First-principles data

Task: estimate the PBEsol ΔSCF on r2SCAN+rVV10 geometries result for a C atom (in C5H8O2; bonded to O and 2 C, and to C of the surface) of reacted acetylacetone (enol) (turned into C6H11O2 (with CH3 from the slab, on Si)) on α-cristobalite SiO2(101) slab with 4.9 Si-bound CH3 per nm² of surface (adsorbate coverage of 0.61 per nm²) (remark: its lab check passed, but had no case like this; other products may be lower).
Answer: C 1s core-level binding energy (CLBE, from the surface's pre-adsorption vacuum level, aligned to one measured peak) 291.66 eV